Simulation summary

[r2SCAN+U] PbMnO4B (Pnma, orthorhombic): per-atom electron population of the occupied Pb(6s) states = 1.8, band center ε_6s − E_VBM of occupied Pb states = -6.78 eV, per-atom electron population of the occupied Pb(6p) states = 0.9, band center ε_6p − E_VBM of occupied Pb states = -4.27 eV, per-atom electron population of the occupied Mn(3d) states = 4.9, band center ε_3d − E_VBM of occupied Mn states = -4.21 eV
[r2SCAN+rVV10] C5H6OS2 (Pna21, orthorhombic): electron DOS mass mde = 5.9 m_e, CB effective density of states at room temperature = 3.6e+20 per cm³, spacing of the two lowest CBs = 0.00 eV, mh* = 15 m_e, density-of-states mass md* for holes = 12 m_e, effective density of states for holes at room temperature = 1e+21 per cm³